First-principles data

Q: What does PBEsol give for a (10-11) slab of Li2Na2PbSb2 (~8 Å thick, indexed on the ordered crystal's axes, outermost Li replaced by Cu)?
A: The mean nearest-neighbour distance is 2.726 angstrom, the height difference Δz between the highest and lowest atoms is 6.266 angstrom and the minimum distance d_min from a substitution site to any atom in the rest of the slab is 2.482 angstrom.

Task: estimate the PBEsol result for triclinic F3InLi (space group P-1, No. 2).
Answer: harmonic average of the effective mass of holes over crystal directions 1.420 m_e, G_Hill 7.91 GPa, modulus of elasticity (Hill average) 21.65 GPa, Hill-averaged Poisson ratio 0.369 and v_L (polycrystal) 3.171 km s⁻¹

Task: estimate the LDA result for the monoclinic BaInPd(010) surface (space group C2/m, No. 12) (9.5 Å slab).
Answer: average DOS within approximately ±0.2 eV of the Fermi level 0.653 states/eV per atom

Task: estimate the HSE06 result for the orthorhombic C2NiPu(010) surface (space group Amm2, No. 38) (4.5 Å slab).
Answer: theoretical band gap 0.00 eV

Task: estimate the vdW-DF3-opt2 result for monoclinic S6SeTeW4 (space group Pm, No. 6).
Answer: conduction-band effective mass 0.42 m_e

Q: What does TM give for a neutral vacant Cd site (site 4 of 6) in trigonal Cd6S4SeTe (space group P3m1, No. 156) (36-atom simulation cell) (remark: doubtful: the moment doesn't fit the electron count, so bands are partly filled on this k-mesh)?
A: The M_tot per cell is 0.727 μB and the largest local spin magnetic moment μ_spin is 0.107 μB.

Q: What does PET-OMat-S (machine-learned potential) give for La3Pt2In3 (space group P-62m)?
A: The cell volume per atom is 26.9 A^3/atom.

Task: estimate the HSE12s result for Te at the S position (site 5 of 10) in triclinic AgInS5Zn3 (space group P1, No. 1) (on 1 of 20 sublattice sites).
Answer: theoretical largest gap near E_F 2.427 eV and theoretical ε(lowest unoccupied) − ε(highest occupied) 2.427 eV

Task: estimate the r2SCAN result for trigonal Bi2NTi6 (space group P-3m1, No. 164).
Answer: lattice parameter a 5.974 angstrom and c 4.878 angstrom

Q: What does r2SCAN give for a neutral Ta-on-Si antisite in TaNb2SiC4 (space group P3m1) (32-atom cell)?
A: The average DOS within approximately ±0.4 eV of the Fermi level is 0.372 states/eV per atom.

Q: What does optB88-vdW give for S substituting for N (site 1 of 2) in Sc10Ge4N3 (space group I4/mmm) (1 in 6) (remark: doubtful: it includes the strain energy of another functional's geometry)?
A: The energy of substitution is 2.65 eV.

Q: What does r2SCAN give for an ultrathin sheet of Ga4In2S3Te3 (remark: doubtful)?
A: The valence band maximum below the vacuum level is 5.80 eV.

Task: estimate the PBEsol result for the hexagonal In3Ir2Ti3(10-10) surface (space group P-62m, No. 189) (12.6 Å slab).
Answer: average DOS within approximately ±0.2 eV of the Fermi level 0.590 states/eV per atom

Q: What does r2SCAN give for tetragonal CrFePt6 (space group P4/mmm, No. 123)?
A: The lattice parameter a is 5.506 angstrom, the c is 3.904 angstrom, the density ρ is 17.93 g cm⁻³, the mean nearest-neighbour distance is 2.745 angstrom and the average distance from Pt to its 12 nearest neighbors is 2.756 angstrom.

Q: What does v2-sregTM give for hexagonal InN2Zr3 (space group P6_3/mmc, No. 194)?
A: The average DOS within approximately ±0.4 eV of the Fermi level is 0.491 states/eV per atom.

Task: estimate the DD-r²SCANH result for N at the O position (6-fold site) in monoclinic Ca4F2O3 (space group C2/m, No. 12) (on 1 of 9 sublattice sites).
Answer: theoretical largest gap near E_F 4.734 eV, theoretical ε(lowest unoccupied) − ε(highest occupied) 4.734 eV, M_tot per cell 1 μB and largest local spin magnetic moment μ_spin 0.836 μB